a dielectric-dependent hybrid + spin-orbit coupling predicts that the KₓAg₁₋ₓNbO₃ (x = 0.5)/KNbₓSb₁₋ₓO₃ (x = 0.25) heterojunction, coherently strained to (001)-oriented SrTiO₃ (remark: this method failed a lab check: barrier for electrons) has an electron barrier from the first layer into the second of 0.0621 eV.
HSE06 + spin-orbit coupling gives the AlAs₁₋ₓPₓ (x = 0.6875)/GaAs₁₋ₓPₓ (x = 0.6875) heterojunction, coherently strained to (001)-oriented GaAs₀.₉₃₇₅Sb₀.₀₆₂₅ an electron barrier from the first layer into the second of 0.357 eV, a hole barrier from the first layer into the second of -0.613 eV, a calculated first layer's gap of 1.83 eV and a calculated second layer's gap of 1.57 eV.
HSE06 + spin-orbit coupling predicts that the In₀.₉₃₇₅Ga₀.₀₆₂₅As₀.₉₃₇₅Sb₀.₀₆₂₅/In₀.₆₂₅Al₀.₃₇₅As₀.₈₁₂₅Sb₀.₁₈₇₅ heterojunction, coherently strained to (001)-oriented InAs has an electron barrier from the first layer into the second of 0.510 eV, a hole barrier from the first layer into the second of 0.0391 eV, a calculated first layer's gap of 0.202 eV and a calculated second layer's gap of 0.751 eV.
HSE06 + spin-orbit coupling predicts that the silicon/Si₁₋ₓGeₓ (x = 0.9375) heterojunction, coherently strained to (001)-oriented Si₀.₅Ge₀.₅ has an electron barrier from the first layer into the second of 0.670 eV, a hole barrier from the first layer into the second of -0.721 eV, a calculated first layer's gap of 0.793 eV and a calculated second layer's gap of 0.741 eV.
HSE06 + spin-orbit coupling gives the gallium arsenide/In₀.₄₃₇₅Ga₀.₅₆₂₅As₀.₂₅P₀.₇₅ heterojunction, coherently strained to (001)-oriented GaAs an electron barrier from the first layer into the second of 0.0539 eV, a hole barrier from the first layer into the second of 0.290 eV, a calculated first layer's gap of 1.30 eV and a calculated second layer's gap of 1.65 eV.
HSE06 + spin-orbit coupling gives the indium arsenide/In₀.₂₅Al₀.₂₅Ga₀.₅Sb heterojunction, coherently strained to (001)-oriented InAs an electron barrier from the first layer into the second of 1.10 eV, a hole barrier from the first layer into the second of -0.597 eV, a calculated first layer's gap of 0.300 eV and a calculated second layer's gap of 0.801 eV.
a dielectric-dependent hybrid + spin-orbit coupling gives the potassium niobate/KₓNa₁₋ₓSbO₃ (x = 0.5) heterojunction, coherently strained to (001)-oriented KNbO₃ (remark: this method failed a lab check: barrier for electrons) an electron barrier from the first layer into the second of -1.40 eV.
HSE06 + spin-orbit coupling gives the Si₁₋ₓGeₓ (x = 0.0625)/Si₁₋ₓGeₓ (x = 0.65625) heterojunction, coherently strained to (001)-oriented Si₀.₉₃₇₅Ge₀.₀₆₂₅ an electron barrier from the first layer into the second of 0.225 eV, a hole barrier from the first layer into the second of -0.622 eV, a calculated first layer's gap of 1.09 eV and a calculated second layer's gap of 0.697 eV.
HSE06 + spin-orbit coupling predicts that the InAs₁₋ₓPₓ (x = 0.25)/In₀.₅Ga₀.₅As₀.₃₇₅P₀.₆₂₅ heterojunction, coherently strained to (001)-oriented InP has an electron barrier from the first layer into the second of 0.367 eV, a hole barrier from the first layer into the second of 0.163 eV, a calculated first layer's gap of 0.570 eV and a calculated second layer's gap of 1.10 eV.
HSE06 + spin-orbit coupling gives the InₓGa₁₋ₓAs (x = 0.125)/Al₀.₄₃₇₅Ga₀.₅₆₂₅As₀.₇₅P₀.₂₅ heterojunction, coherently strained to (001)-oriented AlAs₀.₉₃₇₅P₀.₀₆₂₅ an electron barrier from the first layer into the second of 0.412 eV, a hole barrier from the first layer into the second of 0.390 eV, a calculated first layer's gap of 1.09 eV and a calculated second layer's gap of 1.89 eV.
HSE06 + spin-orbit coupling gives the gallium antimonide/In₀.₉₃₇₅Al₀.₀₆₂₅As₀.₄₃₇₅Sb₀.₅₆₂₅ heterojunction, coherently strained to (001)-oriented GaSb an electron barrier from the first layer into the second of -0.536 eV, a hole barrier from the first layer into the second of 0.0779 eV, a calculated first layer's gap of 0.589 eV and a calculated second layer's gap of 0.131 eV.
HSE06 + spin-orbit coupling gives Mg0.125Zn0.875O/Cd0.1875Zn0.8125O on Cd0.1875Zn0.8125O(10−10) an electron barrier from the first layer into the second of -0.521 eV, a calculated first layer's gap of 2.60 eV and a calculated second layer's gap of 1.95 eV.
HSE06 + spin-orbit coupling gives the gallium arsenide/gallium phosphide heterojunction, coherently strained to (110)-oriented GaAs₀.₃₇₅P₀.₆₂₅ an electron barrier from the first layer into the second of 0.0755 eV, a hole barrier from the first layer into the second of 0.619 eV, a calculated first layer's gap of 1.44 eV and a calculated second layer's gap of 2.13 eV.
HSE06 + spin-orbit coupling gives Si0.125Ge0.875/Si0.9375Ge0.03125Sn0.03125 on Si0.75Ge0.25(001) an electron barrier from the first layer into the second of -0.396 eV, a hole barrier from the first layer into the second of 0.726 eV, a calculated first layer's gap of 0.654 eV and a calculated second layer's gap of 0.985 eV.
HSE06 + spin-orbit coupling predicts that the ZnₓCd₁₋ₓS (x = 0.375)/germanium heterojunction, coherently strained to (110)-oriented GaAs (remark: this method failed a lab check: barrier for electrons) has an electron barrier from the first layer into the second of 0.274 eV.
a dielectric-dependent hybrid + spin-orbit coupling predicts that the KₓNa₁₋ₓTaO₃ (x = 0.5)/potassium tantalate heterojunction, coherently strained to (001)-oriented LaScO₃ (remark: this method failed a lab check: barrier for electrons) has an electron barrier from the first layer into the second of -0.0965 eV.